First-principles data

compound  space group  system  functional  remark  result  experiment
AlSc3O6  R3  -  GGA-PBE  doubtful  hole mass (harmonic mean over directions) 1.367 m_e  -
HfZrSn2O8  Cmm2  -  GGA-PBE  -  hole mass (harmonic mean over directions) 1.800 m_e  -
Mg2CaHgO4  R3m  at 20 GPa  PBE+D3(BJ)  doubtful  hole mass (harmonic mean over directions) 1.931 m_e  -
CsKHCl  P4mm  +2.4% uniaxial strain along [001]  GGA-PBEsol  doubtful  hole mass (harmonic mean over directions) 1.123 m_e  -
K4CdP2  R-3m  +1.6% uniaxial strain along [11-20], other dimensions held  MS2  doubtful  hole mass (harmonic mean over directions) 2.364 m_e  -
Ba3SrO2Cl4  Cm  -  GGA-PBE  doubtful  hole mass (harmonic mean over directions) 8.486 m_e  -
Zn2GeSiN4  Pc  +2% uniaxial strain along [001], other dimensions held  GGA-PBEsol  -  hole mass (harmonic mean over directions) 0.718 m_e; energy relative to the unstrained cell 4.382 meV/atom; uniaxial stress, positive in tension 6.690 GPa  -
ZrGeO4  I-4m2  -  r²SCAN  -  hole mass (harmonic mean over directions) 4.717 m_e; shear modulus (Hill average) 58.74 GPa; Young's modulus (Hill average) 159.7 GPa; elastic constant C11 317.3 GPa; elastic constant C12 109.4 GPa  -
t-tellurium  -  +1% biaxial strain in the (0001) plane  GGA-PBE  doubtful: the gap is so narrow that the bands may be inverted  hole mass (harmonic mean over directions) 0.128 m_e  unstrained Te (P3121): hole mass = 0.19 m_e
half-Heusler ZrCoBi  -  +1.5% biaxial strain in the (110) plane  DFT-LDA  doubtful  hole mass (harmonic mean over directions) 0.418 m_e  -
CaIn2Se4  I-42m  -  GGA-PBEsol  -  hole mass (harmonic mean over directions) 1.466 m_e  -
WMo4S10  Cm  +2% biaxial strain in the (100) plane  PBE+D3(BJ)  -  hole mass (harmonic mean over directions) 0.679 m_e; energy relative to the unstrained cell 6.889 meV/atom; mean in-plane stress, positive in tension 3.258 GPa  -